DFT results

Q: What does PBEsol give for the SnMg2Li (010) surface in Cm, #8 (8.3 Å film) (remark: doubtful: it includes the strain energy of another functional's geometry)?
A: The surface energy is 0.63 J/m2.

Task: estimate the r2SCAN+rVV10 result for a two-dimensional (2D) nanosheet of ordered Ge0.5Si0.5CrSe3.
Answer: magnetic moment 0.60 Bohr magnetons per atom

Q: What does PBE+D3(BJ) give for Mg2Cd3ZnTe6 in C222 (remark: doubtful: it includes the strain energy of another functional's geometry)?
A: The heat of formation is -0.49 eV/atom.

Q: What does HSE06@PBE give for the (001) surface of CsI3 in Pnma (10.1 Å film)?
A: The electron affinity χ is 3.78 eV.